Crystal	System	Method	Remark	Mean electrostatic potential at layer 2's atoms minus layer 1's (from the bottom) [mV]	Mean electrostatic potential at layer 3's atoms minus layer 2's (from the bottom) [mV]	Mean electrostatic potential at layer 4's atoms minus layer 3's (from the bottom) [mV]	Mean electrostatic potential at layer 5's atoms minus layer 4's (from the bottom) [mV]	Mean electrostatic potential at layer 6's atoms minus layer 5's (from the bottom) [mV]
6-layer MoS₂ (AbA/CaC/BcB/CaC/AbA/BcB stacking)	atomic planes listed from the bottom, A/B/C for anions and a/b/c for cations	LDA	not checked against measurements	96.7	81.4	-81.4	-83.0	-96.8